the reaction Al(C2H5)3* + IrF6* → Al(C2H5)3F* + IrF5* on Al/Ir-terminated IrAl(110) | harmonic transition-state theory on optB88-vdW//rev-vdW-DF2 (remark: the same calculation in rev-vdW-DF2 missed its lab check on barriers; a bond is so stretched that an adsorbate may be little more than its pieces; the surface itself rearranges; the barrier may be far too high, as the path may not begin at the reactant's lowest pose; only an estimate, as no saddle converged) | 200 °C forward rate constant per site at unit coverages, log10(k/s⁻¹) 1.8 | 300 °C forward rate constant per site at unit coverages, log10(k/s⁻¹) 3.5 | 400 °C forward rate constant per site at unit coverages, log10(k/s⁻¹) 4.7
reaction TiCl4* + Si* → TiCl3* + SiCl* on Si/Ti-terminated C54-TiSi2(131) (axes a < b < c) | r2SCAN+rVV10//rev-vdW-DF2 (remark: the same calculation in rev-vdW-DF2 missed its lab check; the barrier may be too low, as DFT didn't follow the whole path) | reaction barrier referenced to the separately adsorbed reactants 1.03 eV